[PBE] Ga4AlAsPSb3 (space group P1, triclinic), P1 atomic arrangement with 80% mixed pairs: formation enthalpy = -0.23 eV atom⁻¹
[PBEsol] CsNaPb2Cl6 (space group P4/mmm): formation enthalpy = -1.38 eV atom⁻¹